{"compound": "cubic BaZrO3(100) contacted by bcc Mo(100)", "method": "r²SCAN+rVV10 with HSE06 band edges", "remark": "this method failed a lab check: a barrier's change between two metals on one substrate", "electron barrier [eV]": 0.936, "hole barrier [eV]": 3.74}
{"compound": "Sc in contact with SiGe(001)", "method": "r²SCAN with HSE06 band edges", "electron barrier [eV]": 0.252, "hole barrier [eV]": 0.782}
{"compound": "tetragonal SnF4(001) contacted by monoclinic Co2Al9(001)", "method": "r²SCAN+rVV10 with HSE06 band edges", "remark": "this method failed a lab check: a barrier's change between two metals on one substrate", "electron barrier [eV]": -0.118, "hole barrier [eV]": 5.66}
{"compound": "trigonal MgCl2(0001) contacted by monoclinic Pt6Si5(001)", "method": "r²SCAN+rVV10 with HSE06 band edges", "remark": "this method failed a lab check: a barrier's change between two metals on one substrate", "electron barrier [eV]": 2.32, "hole barrier [eV]": 4.69}
{"compound": "cubic BP(100) contacted by orthorhombic HfSi(210)", "method": "r²SCAN+rVV10 with HSE06 band edges", "remark": "this method failed a lab check: a barrier's change between two metals on one substrate", "electron barrier [eV]": 1.15, "hole barrier [eV]": 0.796}
{"compound": "monoclinic V2O5(001) contacted by hexagonal Pd2Si(10-10)", "method": "r²SCAN+rVV10 with HSE06 band edges", "remark": "this method failed a lab check: a barrier's change between two metals on one substrate", "electron barrier [eV]": 0.300, "hole barrier [eV]": 2.53}
{"compound": "tetragonal ZnF2(100) contacted by hexagonal Ta2GaC(0001)", "method": "r²SCAN+rVV10 with HSE06 band edges", "remark": "this method failed a lab check: a barrier's change between two metals on one substrate", "electron barrier [eV]": 1.04, "hole barrier [eV]": 5.11}
{"compound": "1L-MoSi2N4/RhTe2 interface", "method": "r²SCAN+rVV10 with HSE06 band edges", "remark": "this method failed a lab check: a barrier's change between two contacts, against spectra", "electron barrier [eV]": 1.43, "hole barrier [eV]": 0.948}
{"compound": "rhombohedral B6P(10-11) contacted by cubic Fe(100)", "method": "r²SCAN+rVV10 with HSE06 band edges", "remark": "this method failed a lab check: a barrier's change between two metals on one substrate", "electron barrier [eV]": 0.902, "hole barrier [eV]": 2.30}
{"compound": "P63/mmc Ti(10-10) on P63mc GaN(10-10)", "method": "r²SCAN+rVV10 with HSE06 band edges", "remark": "this method failed a lab check: a barrier's change between two metals on one substrate", "electron barrier [eV]": 0.856, "hole barrier [eV]": 2.34, "measured": "Ti on GaN: Schottky barrier for electrons 0.6 eV (n-type, chemically cleaned, air-exposed, SXPS), Schottky barrier for holes 2.3 eV (chemically cleaned, air-exposed surface, SXPS)"}
{"compound": "hexagonal PbI2(0001) [4H polytype] contacted by fcc Al(100)", "method": "r²SCAN+rVV10 with HSE06 band edges", "remark": "this method failed a lab check: a barrier's change between two metals on one substrate", "electron barrier [eV]": -0.112, "hole barrier [eV]": 2.31}
{"compound": "orthorhombic GeS(100) contacted by hexagonal Ti(10-11)", "method": "r²SCAN+rVV10 with HSE06 band edges", "remark": "this method failed a lab check: a barrier's change between two metals on one substrate", "electron barrier [eV]": 1.21, "hole barrier [eV]": 0.479}